Computed values

compound & space group & functional & result \\
\hline
C9H6O4 & No. 14 & r2SCAN+rVV10 shifted to the HSE06 gap & refractive index extrapolated to infinite wavelength 1.81; electronic contribution to the dielectric constant 3.28; index of refraction at 589 nm 1.87; birefringence in the long-wavelength limit 0.414; birefringence (λ = 589 nm) 0.479; Abbe value 16 \\
cesium holmium lutetium sulfide (Cs2HoLuS4) & No. 164 & r2SCAN+rVV10 shifted to the HSE06 gap & refractive index extrapolated to infinite wavelength 2.19; electronic contribution to the dielectric constant 4.80; index of refraction at 589 nm 2.28; birefringence in the long-wavelength limit 0.045; birefringence (λ = 589 nm) 0.056; Abbe value 17 \\
praseodymium neodymium chloride (PrNdCl6) & No. 174 & r2SCAN+rVV10 shifted to the HSE06 gap & refractive index extrapolated to infinite wavelength 1.92; electronic contribution to the dielectric constant 3.69; index of refraction at 589 nm 1.96; birefringence in the long-wavelength limit 0.037; birefringence (λ = 589 nm) 0.039; Abbe value 36 \\
cadmium gold plutonium oxide (Cd2AuPuO6) & No. 12 & r2SCAN shifted to the HSE06 gap & refractive index extrapolated to infinite wavelength 2.10; electronic contribution to the dielectric constant 4.41; index of refraction at 589 nm 2.16; birefringence in the long-wavelength limit 0.323; birefringence (λ = 589 nm) 0.345; Abbe value 23 \\
SrLaO2Br & No. 63 & r2SCAN shifted to the HSE06 gap & refractive index extrapolated to infinite wavelength 1.89; electronic contribution to the dielectric constant 3.56; index of refraction at 589 nm 1.93; birefringence in the long-wavelength limit 0.079; birefringence (λ = 589 nm) 0.087; Abbe value 33 \\
magnesium zirconium platinum antimonide (MgZrPt2Sb2) & No. 122 & r2SCAN shifted to the HSE06 gap + spin-orbit coupling & refractive index extrapolated to infinite wavelength 4.26; electronic contribution to the dielectric constant 18.1; index of refraction at 589 nm 4.73; birefringence in the long-wavelength limit 0.090; birefringence (λ = 589 nm) 0.009; direct absorption edge (α = 1 μm⁻¹) 0.59 eV \\
RbLiHgS2 & I-4m2 & r2SCAN+rVV10 shifted to the HSE06 gap & refractive index extrapolated to infinite wavelength 2.27; electronic contribution to the dielectric constant 5.14; index of refraction at 589 nm 2.54; birefringence in the long-wavelength limit 0.034; birefringence (λ = 589 nm) 0.071; direct absorption edge (α = 1 μm⁻¹) 2.16 eV \\
Fr3RbF4 & Cmmm & r2SCAN shifted to the HSE06 gap & refractive index extrapolated to infinite wavelength 1.56; electronic contribution to the dielectric constant 2.43; index of refraction at 589 nm 1.57; birefringence in the long-wavelength limit 0.002; birefringence (λ = 589 nm) 0.002; Abbe value 71 \\
calcium aluminum nitride (Ca3Al2N4) & No. 19 & r2SCAN shifted to the HSE06 gap & refractive index extrapolated to infinite wavelength 2.20; electronic contribution to the dielectric constant 4.83; index of refraction at 589 nm 2.29; birefringence in the long-wavelength limit 0.022; birefringence (λ = 589 nm) 0.032; Abbe value 17 \\
Cs2Pd(SeO3)2 & C2/m & r2SCAN shifted to the HSE06 gap & refractive index extrapolated to infinite wavelength 1.80; electronic contribution to the dielectric constant 3.25; index of refraction at 589 nm 1.85; birefringence in the long-wavelength limit 0.180; birefringence (λ = 589 nm) 0.226; Abbe value 20 \\
strontium lanthanum copper sulfide (SrLaCuS3) & No. 63 & r2SCAN shifted to the HSE06 gap & refractive index extrapolated to infinite wavelength 2.39; electronic contribution to the dielectric constant 5.72; index of refraction at 589 nm 2.54; birefringence in the long-wavelength limit 0.096; birefringence (λ = 589 nm) 0.105; direct absorption edge (α = 1 μm⁻¹) 2.81 eV \\
C32H32N6O2 & No. 2 & r2SCAN+rVV10 shifted to the HSE06 gap & refractive index extrapolated to infinite wavelength 1.75; electronic contribution to the dielectric constant 3.07; index of refraction at 589 nm 1.80; birefringence in the long-wavelength limit 0.159; birefringence (λ = 589 nm) 0.176; Abbe value 23 \\
rubidium hydride & No. 221 & r2SCAN shifted to the HSE06 gap & refractive index extrapolated to infinite wavelength 1.71; electronic contribution to the dielectric constant 2.91; index of refraction at 589 nm 1.76; Abbe value 19; direct absorption edge (α = 1 μm⁻¹) 4.30 eV; theoretical onset–gap separation (E_onset − E_gap) 0.98 eV \\
RbPa2SbS8 & No. 8 & r2SCAN+rVV10 shifted to the HSE06 gap & refractive index extrapolated to infinite wavelength 2.90; electronic contribution to the dielectric constant 8.40; index of refraction at 589 nm 3.54; birefringence in the long-wavelength limit 0.888; birefringence (λ = 589 nm) 1.503; direct absorption edge (α = 1 μm⁻¹) 1.82 eV \\
Na3In3TcO8 & R-3m & r2SCAN shifted to the HSE06 gap & refractive index extrapolated to infinite wavelength 1.93; electronic contribution to the dielectric constant 3.72; index of refraction at 589 nm 1.98; birefringence in the long-wavelength limit 0.169; birefringence (λ = 589 nm) 0.198; Abbe value 23 \\
monoclinic lithium metavanadate & No. 15 & r2SCAN shifted to the HSE06 gap & refractive index extrapolated to infinite wavelength 2.01; electronic contribution to the dielectric constant 4.05; index of refraction at 589 nm 2.07; birefringence in the long-wavelength limit 0.154; birefringence (λ = 589 nm) 0.159; Abbe value 23 \\